Calculated properties

1. reaction SiF* → F* + Si* on Si-terminated tetragonal WSi2(112) precovered with 12.1 O per nm², 1.24 nm² cell: RPBE//rev-vdW-DF2 (remark: not checked against measurements; the surface itself rearranges; the layer rearranges into a higher form than its reference, and a lower one may exist; an adsorbed state may be short-lived; may include a further rebuilding of the surface) reaction energy (each species adsorbed separately) -0.38 eV
2. PtCl2(CO)2 on PtSi(011) (axes b < a < c), Si termination, precovered with 5.7 I per nm², 1.58 nm² cell: optB88-vdW//rev-vdW-DF2 (remark: the same calculation in rev-vdW-DF2 missed its lab check on clean surfaces; the surface itself rearranges; it may split as it lands) adsorption energy (negative if bound) -0.70 eV